Calculated properties

With TM, we obtain for a sheet of HfTaSnSe6 (Cm) (2 layers) an electronic density of states near the Fermi level (within about 0.2 eV) of 0.241 states/eV per atom.

Calculations on a (010) slab of monoclinic Tl2Se3 (dithallium triselenide) (#15) (12.6 Å slab) with HSE yield a conduction band minimum below the vacuum level of 3.67 eV.

Calculations on NbV7B8 (C2) with GAM yield an electronic density of states near the Fermi level (within about 0.4 eV) of 0.358 states/eV per atom.

Calculations on tetragonal RuMo8(110) (#139) (19.8 Å slab) with WC yield an electron work function of 4.54 eV.

Calculations on rhombohedral Cu3Au2 (#166) with HSE yield a theoretical band-gap energy of 0.00 eV.

With r2SCAN+D3(BJ)-ATM, we obtain for a neutral Bi vacancy in Cd2AlBiO6 (R3) (40-atom cell) a cell spin magnetic moment of 5 Bohr magnetons and a maximum local spin moment of 0.674 Bohr magnetons.

With OFR2, we obtain for a neutral Ni vacancy (site 1 of 2) in Ni2GaGeO6 (R3) (40-atom cell, from the pure elements) (remark: doubtful: it includes the strain energy of another functional's geometry) an E_f of 2.19 eV.

With r²SCAN, we obtain for the neutral Vac(Ag) defect (next to 8 Ag and 4 Au) in monoclinic Ag3Au (#12) (Ag-rich limit, 36-atom supercell) an E_f of 0.80 eV.